First-principles data

r2SCAN with HSE06 band edges predicts that the CoSi$_{2}$/4H-SiC(0001) contact (remark: this method failed its lab check) has a Schottky barrier Φ$_{n}$ of 0.61 eV and a Schottky barrier Φ$_{p}$ of 2.53 eV. Experiment gives CoSi2 on SiC a Schottky barrier for electrons of 1.05 eV (n-type, lightly doped) and a Schottky barrier for holes of 1.9 eV (p-type, lightly doped).

r2SCAN+rVV10 with HSE06 band edges predicts that the IrGe(011)/trigonal SiO$_{2}$(10$\bar{1}$0) interface (remark: this method failed a lab check: a barrier's change between two metals on one substrate) has a Schottky barrier Φ$_{n}$ of 4.39 eV and a Schottky barrier Φ$_{p}$ of 3.47 eV.

r2SCAN+rVV10 with HSE06 band edges predicts that the Cr$_{2}$AlC(10$\bar{1}$0)/ZnGeAs$_{2}$(101) interface (remark: this method failed a lab check: a barrier's change between two metals on one substrate) has a Schottky barrier Φ$_{n}$ of 0.65 eV and a Schottky barrier Φ$_{p}$ of 0.38 eV.

r2SCAN+rVV10 with HSE06 band edges gives Hf(0001) on LaScO$_{3}$(001) a Schottky barrier Φ$_{n}$ of 1.46 eV.

r2SCAN with hybrid band edges gives amorphous Be0.6Si0.4O1.4 on GaN (remark: a learned potential made the glass; this method failed a lab check: barrier for electrons) an electron injection barrier of 3.76 eV.

r2SCAN+rVV10 with HSE06 band edges gives RuAl(110) on polar orthorhombic hafnia-type HfO$_{2}$(110) a Schottky barrier Φ$_{n}$ of 2.92 eV.

r2SCAN with HSE06 band edges gives the Fe$_{3}$Si/CdZnTe$_{2}$(001) contact (remark: this method failed a lab check: a barrier's change between two contacts on one III–V crystal; this method failed a lab check: a barrier's change between two nitrides or other such compounds on Si or Ge) a Schottky barrier Φ$_{n}$ of 0.50 eV and a Schottky barrier Φ$_{p}$ of 0.98 eV.

r2SCAN with HSE06 band edges predicts that the Pt$_{3}$Sn/Ge(111) contact (remark: this method failed its lab check) has a Schottky barrier Φ$_{n}$ of 0.79 eV and a Schottky barrier Φ$_{p}$ of -0.14 eV.

r2SCAN+rVV10 with HSE06 band edges predicts that Pt(111) on Al$_{2}$SiO$_{5}$(001) has a Schottky barrier Φ$_{n}$ of 4.16 eV.

r2SCAN+rVV10 with HSE06 band edges gives Fm-3m Ac(100) on I-4 ZnAl2Se4(100) (remark: this method failed a lab check: a barrier's change between two metals on one substrate) a Schottky barrier Φ$_{n}$ of 0.86 eV and a Schottky barrier Φ$_{p}$ of 2.37 eV.

r2SCAN with HSE06 band edges predicts that the Mo$_{8}$P$_{5}$/Si(111) contact (remark: this method failed its lab check) has a Schottky barrier Φ$_{n}$ of 0.66 eV and a Schottky barrier Φ$_{p}$ of 0.46 eV.

r2SCAN+rVV10 with HSE06 band edges predicts that the PdCoO$_{2}$(01$\bar{1}$5)/GaGeTe(0001) interface (remark: this method failed a lab check: a barrier's change between two metals on one substrate) has a Schottky barrier Φ$_{n}$ of 0.47 eV and a Schottky barrier Φ$_{p}$ of 0.33 eV.

r2SCAN+rVV10 with HSE06 band edges gives the Mg(10$\bar{1}$1)/AgScSe$_{2}$(10$\bar{1}$2) interface (remark: this method failed a lab check: a barrier's change between two metals on one substrate) a Schottky barrier Φ$_{n}$ of 0.27 eV and a Schottky barrier Φ$_{p}$ of 1.08 eV.

r2SCAN+rVV10 with HSE06 band edges gives Im-3m Nb(100) on Pm-3m Mg3NF3(100) (remark: this method failed a lab check: a barrier's change between two metals on one substrate) a Schottky barrier Φ$_{n}$ of 1.60 eV and a Schottky barrier Φ$_{p}$ of 3.88 eV.

r2SCAN with HSE06 band edges predicts that Hf5Si3 on Si(110), with segregated Y (remark: this method failed its lab check) has a Schottky barrier Φ$_{n}$ of 0.55 eV and a Schottky barrier Φ$_{p}$ of 0.56 eV.

r2SCAN with HSE06 band edges predicts that ZrRuSi on CdZnTe2(001) (remark: this method failed its lab check) has a Schottky barrier Φ$_{n}$ of 0.75 eV and a Schottky barrier Φ$_{p}$ of 0.73 eV.

r2SCAN with HSE06 band edges predicts that ZrMo2 on ZnO(10-10) (remark: this method failed its lab check) has a Schottky barrier Φ$_{n}$ of -0.15 eV and a Schottky barrier Φ$_{p}$ of 2.64 eV.

r2SCAN+rVV10 with HSE06 band edges predicts that the NbTe$_{2}$(10$\bar{1}$)/CaCd$_{2}$Sb$_{2}$(10$\bar{1}$1) interface (remark: this method failed a lab check: a barrier's change between two metals on one substrate) has a Schottky barrier Φ$_{n}$ of 0.91 eV and a Schottky barrier Φ$_{p}$ of -0.33 eV.

r2SCAN with HSE06 band edges gives the RuGa/O-terminated diamond(001) contact (remark: this method failed its lab check) a Schottky barrier Φ$_{n}$ of 2.92 eV and a Schottky barrier Φ$_{p}$ of 2.38 eV.

r2SCAN+rVV10 with HSE06 band edges predicts that the Pd$_{2}$Si(11$\bar{2}$1)/CdAs$_{2}$(110) interface (remark: this method failed a lab check: a barrier's change between two metals on one substrate) has a Schottky barrier Φ$_{n}$ of 0.27 eV and a Schottky barrier Φ$_{p}$ of 0.64 eV.

r2SCAN+rVV10 with HSE06 band edges predicts that the ScPd$_{3}$(110)/InGaP$_{2}$(100) [zincblende (110)] interface (remark: this method failed a lab check: a barrier's change between two metals on one substrate) has a Schottky barrier Φ$_{n}$ of 0.97 eV and a Schottky barrier Φ$_{p}$ of 0.81 eV.

r2SCAN+rVV10 with HSE06 band edges gives the AlB$_{2}$(0001)/6H SiC(10$\bar{1}$0) interface (remark: this method failed a lab check: a barrier's change between two metals on one substrate) a Schottky barrier Φ$_{n}$ of 1.09 eV and a Schottky barrier Φ$_{p}$ of 1.83 eV.

r2SCAN with HSE06 band edges gives the Ca$_{3}$Au/Ga$_{2}$AsP(001) contact (remark: this method failed its lab check) a Schottky barrier Φ$_{n}$ of 0.91 eV and a Schottky barrier Φ$_{p}$ of 0.90 eV.

r2SCAN+rVV10 with HSE06 band edges predicts that the Nb(110)/ZrGeO$_{4}$(001) interface (remark: this method failed a lab check: a barrier's change between two metals on one substrate) has a Schottky barrier Φ$_{n}$ of 1.27 eV and a Schottky barrier Φ$_{p}$ of 4.56 eV.